First-principles data

Sr8Au2Zn (space group C2/m) / r2SCAN meta-GGA / enthalpy of formation: -0.28 eV atom⁻¹
M'-type gadolinium orthotantalate / r2SCAN meta-GGA / bulk modulus: 159 GPa
indium(III) nitride / HSE06 hybrid DFT / calculated band gap: 0.67 eV [experiment: band gap 0.69 eV]
triclinic C9H6DyN3O7 (space group P-1, No. 2) / r2SCAN+rVV10 / nitrogen 2p occupation number per atom: 3.3 / N 2p-band center vs. VBM (occupied states): -4.70 eV / hydrogen 1s occupation number per atom: 0.5 / H 1s-band center vs. VBM (occupied states): -6.76 eV